Computed values

Compound & Space group & System & Method & Remark & Result \\
\hline
tetragonal silver thiogallate & - & chromium-on-silver substitution, 1 in 8 & r²SCAN & - & unit-cell parameter a 5.733 Å; c-axis lattice parameter 10.42 Å; average distance from the dopant site to its 4 nearest neighbors 2.483 Å; relative change in mean atomic volume -0.427 % \\
rhombohedral Zn7S4Se3 & #146 & phosphorus-on-selenium substitution, 1 in 6 & r²SCAN & - & unit-cell parameter a 10.24 Å; c-axis lattice parameter 9.543 Å; average distance from the dopant site to its 4 nearest neighbors 2.306 Å; relative change in mean atomic volume -0.956 % \\
monoclinic lithium lanthanum rhenium oxide LiLa2ReO6 & #14 & - & GGA-PBEsol & - & net spin moment 0.2 μB/atom \\
tetragonal Sc4AsTe3(100) & #139 & 14.2 Å film & vdW-DF3-opt2 & - & DOS within ~0.2 eV of E_F 0.696 states/eV per atom \\
tetragonal intermetallic IrCoNi2Al4 & #107 & neutral aluminum vacancy (site 1 of 2), 32-atom cell, from the pure elements & HSE06 & doubtful: it includes the strain energy of another functional's geometry & energy of formation 2.7 eV \\
orthorhombic intermetallic Pd2Al(001) & #62 & 15.6 Å film & GGA-PBEsol & - & γ_surf 1.9 J/m2 \\
hexagonal intermetallic Pd3In(0001) & #194 & 20.4 Å film & rev-vdW-DF2 & doubtful: it includes the strain energy of another functional's geometry & γ_surf 1.4 J/m2 \\
tetragonal intermetallic PtPd4Cu4(110) & #139 & 11.4 Å film & r2SCAN+SOC & - & workfunction 4.9 eV \\
monoclinic ZrHf2S4Se2 & #5 & two-dimensional crystal, 1 layer & HSE06+D3 & - & ionisation energy 6.7 eV \\
calcium vanadium oxide CaVO3 & - & (100) slab, about 8 Å thick, with Se for the outermost O & r²SCAN & - & net spin moment 0.2 μB/atom \\
monoclinic calcium aluminum germanide Ca3Al2Ge4 & #12 & - & r²SCAN & - & minimum distance between any two atoms 2.497 Å \\
Mg2ScPd & Cmcm & - & optB88-vdW & - & DOS within ~0.4 eV of E_F 0.669 states/eV per atom \\
rhombohedral Cs3PS3 & #160 & - & HSE06 & - & calculated band gap E_g 3.3 eV \\
tetragonal ZnSrSbF & #129 & neutral zinc interstitial, 32-atom cell & LDA & - & largest on-site spin moment 0.000 μ_B \\
HfTiCu & P4/nmm & (110) surface, 4.3 Å film & r²SCAN & - & γ_surf 2.0 J/m2 \\
tetragonal iron aluminum silicide Fe4Al3Si(110) & #123 & 7.9 Å film & r²SCAN & - & workfunction 4.6 eV \\
orthorhombic SrZrSe3 (strontium zirconium selenide) & #62 & (010) surface, 3.9 Å film & r2SCAN+D3(BJ) & - & ionisation energy 6.4 eV \\
monoclinic intermetallic Ba2Pt2In(010) & #15 & 6.2 Å film & r²SCAN & - & γ_surf 0.8 J/m2 \\
rhombohedral intermetallic BaMgPdAl(11-20) & #160 & 11.2 Å film & HSE12s & - & workfunction 3.0 eV \\
Co3Ni4Cu & P2/m & neutral Ni-on-Co antisite (site 1 of 2), 32-atom cell, from the pure elements & HSE06 & doubtful: it includes the strain energy of another functional's geometry & energy of formation -0.4 eV \\
tetragonal intermetallic Rh4NiIn5 & #123 & - & r²SCAN & - & unit-cell parameter a 3.153 Å; c-axis lattice parameter 16.30 Å; ρ 10.71 g/cc; mean NN distance 2.750 Å; minimum distance between any two atoms 2.709 Å \\
tetragonal intermetallic Y2Pt2Sn(100) & #127 & 3.8 Å film & HISS+SOC & doubtful: it includes the strain energy of another functional's geometry & γ_surf 1.5 J/m2 \\
tetragonal gold indium antimonide Au4In3Sb & #139 & neutral antisite gold on the antimony sublattice, 32-atom cell, from the pure elements & r²SCAN & doubtful & energy of formation 0.5 eV \\
PtSSe & - & iodine-on-selenium substitution in a sheet, 1 in 12 & r²SCAN & doubtful & workfunction 5.2 eV \\
rhombohedral intermetallic BaZn2Al & #160 & - & MACE-MPA-0 (machine-learned potential) & - & K_0 41 GPa \\
rhombohedral Nb3TiC2N2 & #160 & - & r²SCAN & - & unit-cell parameter a 3.115 Å; c-axis lattice parameter 30.73 Å \\
orthorhombic intermetallic IrNi5(010) & #38 & 3.8 Å film & r²SCAN & - & calculated band gap E_g 0.0 eV \\
cubic intermetallic VOs & #221 & - & GGA-PBEsol & - & calculated band gap E_g 0.0 eV \\
trigonal Zn5MgS5Se & #156 & neutral antisite selenium on the sulfur sublattice (site 5 of 5), 48-atom cell, from the pure elements & r²SCAN & - & energy of formation 0.3 eV \\
triclinic intermetallic FeCo3Ni2 & #2 & - & r²SCAN & - & net spin moment 1.6 μB/atom \\
tetragonal intermetallic Mg3PtAu2 & #123 & - & r2SCAN-L & - & DOS within ~0.2 eV of E_F 0.319 states/eV per atom \\
Pd2Pt5Au3Ag & Cm & - & LDA & doubtful: it includes the strain energy of another functional's geometry & ΔH_mix relative to Pd2Au8Ag (C2/m) and Pd2Pt8Ag (C2/m) 62.24 meV per atom \\